Simulation summary

| compound | symmetry | system | method | remark | result | measured |
|---|---|---|---|---|---|---|
| WC-type niobium(III) nitride | #187 | (11-20) surface plane, film thickness 5.8 Å | LDA | - | WF 4.28 eV | NbN (phase not stated): work function = 3.92 eV |
| Ga2PAs | #31 | (100) surface plane, film thickness 3.9 Å | PBEsol | - | average distance from each atom to its closest neighbor 2.323 angstrom; slab thickness d between the centres of the outermost atoms 2.587 angstrom; minimum interatomic distance 2.285 angstrom | - |
| In2GaAs2Sb | #44 | (100) surface plane, film thickness 8.6 Å | vdW-DF2 | doubtful: it includes the strain energy of another functional's geometry | specific surface energy 0.41 J m-2 | - |
| FeB-type TiSi | Pnma | (001) surface, 10.0 Å film | LDA | doubtful: it includes the strain energy of another functional's geometry | specific surface energy 2.82 J m-2 | - |
| VNbS4 | #65 | - | LDA | doubtful: it includes the strain energy of another functional's geometry | formation energy -1.01 eV/atom | - |
| MgAg2 | - | (001) film, about 10 Å thick ({0001} on the underlying hexagonal axes), with Al for the outermost Ag | PBEsol | - | N(E) within ~0.2 eV of E_F 0.294 states/eV per atom | - |
| MgCd3S2Se2 | #8 | - | HSE06@PBE | - | computed E_g^dir 2.064 eV | - |
| ilmenite cadmium metastannate | #148 | (0001) surface plane, film thickness 5.0 Å | PBEsol | - | computed E_g^dir 1.968 eV | bulk CdSnO3 (ilmenite, R-3): band gap = 3.07 eV |